Calculated properties

| compound | symmetry | functional | remark | formation energy [eV per atom] |
|---|---|---|---|---|
| TaNbC2 | P-3m1 | GGA-PBEsol | - | -0.27 |
| ThRh2 | No. 227 | r²SCAN | - | -0.79 |
| RuCuGa6 | No. 187 | LDA | doubtful: it includes the strain energy of another functional's geometry | -0.08 |
| ordered Ga0.5Al0.5Sb | No. 26 | GGA-PBE | - | -0.14 |